Simulation summary

Pd$_{2}$LaSrAs$_{2}$ (space group No. 164), $\mathrm{K_{Sr}}$ center, 1 out of 4; r²SCAN; substitution energy E$_{sub}$: 1.99 eV
Cd$_{4}$TeS$_{2}$Se (space group No. 8); r²SCANh (remark: doubtful: it includes the strain energy of another functional's geometry); mixing enthalpy with respect to Cm Cd$_{4}$S$_{3}$Se and Cm Cd$_{4}$Te$_{3}$Se: 22.44 meV per atom
Ir$_{3}$Si (space group No. 140), $\mathrm{Rh_{Ir}}$ center (13-fold site), 1 out of 24; PET-MAD-S 1.6 (machine-learned potential); substitution energy E$_{sub}$: -0.15 eV
Sn$_{5}$Si (space group No. 36); r²SCAN; transverse acoustic velocity v$_{T}$ in polycrystalline form: 2.154 km/s; Debye temperature (elastic): 217.8 K
Fe$_{8}$Zr$_{2}$SiGe$_{3}$ (space group No. 38); rVV10; magnetization M: 0.49 μB/atom
PdTi$_{5}$ (space group No. 123); PET-OMat-S (machine-learned potential); mean atomic volume: 16.8 Å3/atom
BiFr$_{3}$(110) surface (space group No. 225), 9.9 Å thick layer; BEEF-vdW (remark: doubtful: it includes the strain energy of another functional's geometry); γ$_{surf}$: 0.17 J/m^2
Ni$_{2}$CeSi$_{2}$ (space group No. 139); r²SCAN+rVV10; DOS within ~0.4 eV of E$_{F}$: 1.311 states/eV per atom
Ga$_{2}$CuPt$_{4}$La(11$\bar{2}$0) surface (space group No. 166), 10.6 Å thick layer; r²SCAN+SOC; work function Φ: 4.46 eV
RuIr2Co2, (0001) film, about 10 Å thick (on the ordered crystal's own axes), with Cu for the outermost Ir; HSE; DOS within ~0.2 eV of E$_{F}$: 0.330 states/eV per atom; degree of spin polarisation around E$_{F}$: -15.01 %; largest local magnetic moment (spin contribution): 2.095 μ_B
BiAuPtBaSb(010) surface (space group No. 11), 9.6 Å thick layer; r²SCAN; mean nearest-neighbour (NN) spacing: 2.870 Å; vertical distance between the film's topmost and bottommost nuclei: 8.120 Å; closest atom–atom distance: 2.588 Å
Al$_{5}$Ni$_{2}$Nb (space group No. 12), $\mathrm{Co_{Ni}}$ center, 1 out of 8; vdW-DF2; DOS within ~0.4 eV of E$_{F}$: 0.316 states/eV per atom
Al$_{8}$P$_{5}$Sb$_{3}$ (space group No. 38), $\mathrm{V_{Sb}}^{0}$ center (site 1 of 2), 32-atom cell, μ$_{i}$ = μ$_{i}$(pure element); rSCAN (remark: doubtful: it includes the strain energy of another functional's geometry); E$_{form}$: 3.21 eV
CsPbAs (space group Cm), K substituting for Cs, 1 in 12; HSE (remark: doubtful: it includes the strain energy of another functional's geometry); substitution energy E$_{sub}$: 0.05 eV
CrGe (chromium monogermanide) (space group No. 191), (10$\bar{1}$0)-oriented surface, 18.6 Å thick layer; HSE; DOS within ~0.2 eV of E$_{F}$: 0.382 states/eV per atom
SbTeCl (space group No. 156); LDA (VWN); directional harmonic mean hole mass ⟨1/m$_{h}$*⟩⁻¹: 0.858 m_0